When P segregant at the N-terminated Mo(110)/TiN(111) coincidence interface (areal solute density 1/0.98 nm⁻², commensurate 14:13 surface cells, θ = 0.8°, ε(TiN) = 0.2%, -2.7%) is calculated with RPBE (remark: not checked against measurements; an idealized interface, with no sites tried inside the TiN), the ΔE_seg for the most stable segregation site, bulk Mo substitutional reference (negative = attractive) is -0.49 eV.
When gaseous S2 (name: disulfur) is calculated with r2SCAN-D4//ωB97X-D3(BJ) (remark: not checked against measurements), the VIE is 9.62 eV, the vertical electron affinity is 1.30 eV and the vertical detachment energy of the anion is 1.62 eV.
We ran dielectric-dependent range-separated hybrid r2SCAN on substitutional Ta on the Mo site with an adjacent H adatom in freestanding single-layer 2H-MoTe2 (remark: the same atoms are lower as another defect; such values missed their lab check) and found that its trap level Et − Ev (+1/0) is 0.10 eV, its trap depth Ec − Et (+1/0) is 1.80 eV and its ε(+1/0) − E_vac is -5.30 eV.
We ran r²SCAN on antipolar orthorhombic (Pbca) HfO2 with Ce on 6.25% of the cation sites (stress-free, one quasi-random Hf30Ce2O64 cell) and found that its short lattice constant of the pseudocubic cell is 5.037 angstrom, its intermediate axis length of the pseudocubic unit cell is 5.091 angstrom and its largest of the three pseudocubic cell lengths is 5.248 angstrom.
We ran ωB97M-V//ωB97X-D3(BJ) on gaseous GeCl(OMe) (name: chloro(methoxo)germanium) and found that its Cl 3p AO contribution to the ionized MO (vertical ionization) is 34 %, its Ge 4s AO contribution to the ionized MO (vertical ionization) is 29 %, its Ge 4p AO contribution to the ionized MO (vertical ionization) is 23 %, its O 2p AO contribution to the ionized MO (vertical ionization) is 7 % and its √⟨r²⟩ of the orbital emptied upon vertical ionization is 1.9 angstrom.
We ran harmonic transition-state theory on RPBE//rev-vdW-DF2 on the elementary step SiI2N(CH3)2* + * → SiIN(CH3)2* + I* on NbSi2(10-12) with Si termination and found that its lg(k_fwd/s⁻¹) at 200 °C is 9.4, its lg(k_fwd/s⁻¹) at 300 °C is 10.0, its lg(k_fwd/s⁻¹) at 400 °C is 10.3 and its log10 of the site-normalized backward rate constant in s⁻¹ at unit coverages, 300 °C is 4.0.
When interstitial C (C_i) in β-Si3N4 (charge +3, spin 1/2, about Cs symmetry, nucleus: Si with 4 N at 1.70 to 1.87 Å, 2.35 Å from the atom with the most spin, mean of 2 alike) is calculated with HSE06 (remark: the isotropic part lacks core polarization), the Si-29 contact hyperfine constant is -28.8 MHz and the ²⁹Si anisotropic hyperfine parameter b (with A∥ = a + 2b) is -0.80 MHz.
We ran ωB97M-V//r2SCAN+rVV10 on the reaction O-[C4H12NSi]* + Ru(EtCp)(NC4H4) → O-Ru(NC4H4)* + [C4H12NSi]EtCp (Ru(EtCp)(NC4H4) = (ethylcyclopentadienyl)(pyrrolyl)ruthenium) at a full inhibitor layer of bis(dimethylamino)dimethylsilane (bound by SiMe2(NMe2)2 + H* → SiC4H12N* + C2H7N; 0.7 per nm²) on methylated a-SiO2 (SiOCH model) with 2.8 Si-CH3 and 1.4 OH per nm² (cell footprint 1.45 nm²) (remark: not checked against measurements; one patch of a glass that a learned potential made; the slab may have a lower form) and found that its final-state energy with products adsorbed, relative to reactants at infinite separation is 3.12 eV and its ΔE, separated reactants → separated products is 3.94 eV.
We ran rev-vdW-DF2 on CHCHCHCHCCHO* on Ir(211) (remark: this method missed its lab check) and found that its E_f [CH4(g)/H2O(g)/H2(g) reference] is 4.71 eV.
We ran rev-vdW-DF2 on an ordered monolayer of the alcohol C8H18O (R-OH → RO* + H*, R = octyl, H* on a surface anion) on bare (0001)-oriented α-Al2O3 substrate (5.11 molecules/nm², 1 per cell) (remark: this kind of calculation missed its lab check; such tilts were far too large) and found that its chain tilt angle from the surface normal is 20 degrees.
When bis(ethylcyclopentadienyl)ruthenium adsorbed on a full inhibitor layer of isopropanol (bound by iPrOH → C3H7O* + ½ H2; 5.0 per nm²), less one molecule per cell, on clean TiN(100) (cell footprint 1.78 nm²) is calculated with rev-vdW-DF2//r2SCAN+rVV10 (remark: not checked against measurements), the adsorption energy of the intact molecule, negative when bound is -0.68 eV.
We ran rev-vdW-DF2 on the reaction SiHI* → SiH* + I* on Si-terminated tetragonal MoSi2(112) (remark: the surface itself rearranges) and found that its TS Si···I distance (bond cleavage) is 2.96 angstrom, its ν_imag of the transition state (magnitude, slab frozen) is 92 cm⁻¹, its net Bader charge of the adsorbate at the transition state is -0.22 e and its ΔE_ZPE‡ for the forward reaction is -0.03 eV.
We ran r2SCAN+rVV10 on a short-circuited Ru(0001)/HfO2(111)/Ru(0001) capacitor with a polar Pca2_1 film (t = 6 cation layers, hcp Ru strained to film, monodomain, abrupt interfaces, P = 0 for cubic fluorite) (remark: this method missed its lab check; includes any change in the interface's bonding) and found that its switching-induced shift of the electron injection barrier (P away from minus toward the electrode) is -0.21 eV, its switching-induced shift of the electron injection barrier, extrapolated to a thick film (P away from minus toward the electrode) is -0.19 eV and its effective screening length is -0.026 angstrom.
We ran r2SCAN + T-matrix and Boltzmann transport on Ca on Zn's site in wurtzite ZnO [P63mc] (neutral, 1e20 defects/cm³) (remark: this method missed its lab check) and found that its mean defect-induced phonon scattering rate at 1.5 THz is 5.6 ns⁻¹, its mean defect-induced phonon scattering rate at 2 THz is 24 ns⁻¹, its mean defect-induced phonon scattering rate at 3 THz is 28 ns⁻¹ and its mean defect-induced phonon scattering rate at 4 THz is 13 ns⁻¹.
When the gas-phase dissociative ionization e⁻ + HfCl2(OMe) → HfCl2 + OCH3⁺ (rearranged) + 2 e⁻ is calculated with B2GP-PLYP-D3(BJ)//ωB97X-D3(BJ) (remark: not checked against measurements; spin-contaminated), the thermodynamic threshold energy at 0 K is 12.54 eV.
We ran transition-state theory on RPBE//r2SCAN+rVV10 on the reaction CH3* + H* → CH4(g) (recombinative desorption) at two neighbouring top atoms (Ga-CH3 and Ga-H) on otherwise H-terminated GaN(0001) slab with its in-plane lattice constants strained by −3.0% (H adatoms at 0.75 per surface atom, 0.99 nm² cell) (remark: r2SCAN+rVV10 missed its lab check on barriers) and found that its log10 of the rate coefficient for crossing the barrier, in s⁻¹, at 700 °C is 1.1, its log10 of the rate coefficient for crossing the barrier, in s⁻¹, at 900 °C is 3.1 and its log10 of the rate coefficient for crossing the barrier, in s⁻¹, at 1100 °C is 4.5.
We ran ωB97M-V//ωB97X-D3(BJ) on the exchange reaction WCl5(g) + AlH3(g) → WHCl4(g) + AlH2Cl(g) (remark: not checked against measurements; strong spin-orbit coupling is left out) and found that its enthalpy of reaction at 298 K is -84.2 kJ mol⁻¹, its ΔGr at 1 bar and 100 °C is -97.3 kJ mol⁻¹, its ΔGr at 1 bar and 200 °C is -100.7 kJ mol⁻¹, its ΔGr at 1 bar and 300 °C is -104.2 kJ mol⁻¹ and its ΔGr at 1 bar and 400 °C is -107.5 kJ mol⁻¹.
When wurtzite AlN doped with 8.33% B on the cation sites (no applied stress, one SQS realization with cell contents Al44B4N48) is calculated with r2SCAN+rVV10 (remark: this method missed its lab check), the kt² is 5.4 %.
When a complex of a vacancy on the Si sublattice and a vacancy on the Si sublattice (V_Si–V_Si) in 4H-SiC (hk configuration on Si sites, total magnetic moment 6 μ_B for q = -2 and 5 μ_B for q = -3, metastable configuration for q = -2 and -3) is calculated with HISS (remark: the same atoms are lower as another defect; the pair isn't bound at some charges; from an extrapolated curve; such barriers missed their lab check, and real ones can be far lower), the electron capture barrier Eb (classical, CCD, initial charge state q = -2) is 0.04 eV.
When H interstitial in 2:3:1 (In:Ga:Zn) amorphous In-Ga-Zn oxide (174-atom supercell, sample 4) is calculated with HISS + transition-state theory with r2SCAN prefactors (remark: a learned potential made the glass; the activation energy is too high, to judge by measurements), the Arrhenius Ea of defect diffusivity D, charge +1, 100–400 °C is 1.50 eV and the log10 of the pre-exponential factor of the diffusion coefficient in cm²/s, q = +1, from 100 to 400 °C is -1.4.
We ran HSE06 on r2SCAN geometries on InP [F-43m] (in biaxial tension in (111), equal strains in the plane, free along its normal) (remark: on a coarse k-mesh that may miss the band edges) and found that its bandgap at the r2SCAN peak stress is 0.25 eV.
When SiCl(a) → Cl(a) + Si(a) on the Mo5Si3(110) surface terminated by Si is calculated with rev-vdW-DF2 (remark: this method missed its lab check; the saddle is mainly another motion than the bond's breaking), the ETS − EIS, with the adsorbed reactant as initial state is 0.93 eV.
When planar-constrained hexagonal h-AlN with 33.3% of the cations replaced by Lu (on a wurtzite-phase (0001) template at -3% epitaxial strain, single quasirandom Al32Lu16N48 supercell) is calculated with PBEsol (remark: not checked against measurements), the a-axis lattice parameter is 3.218 angstrom and the cell length c is 4.959 angstrom.
When a single gas-phase pair of neutral K atoms (energetically most favorable electronic state identified) is calculated with scalar-relativistic r2SCAN, the E_HOMO at R = 0.5 Å is -4.07 eV, the E_HOMO at R = 0.6 Å is -5.68 eV, the E_HOMO at R = 0.7 Å is -4.29 eV, the E_HOMO at R = 0.8 Å is -4.45 eV, the E_HOMO at R = 0.9 Å is -3.47 eV and the E_HOMO at R = 1 Å is -3.18 eV.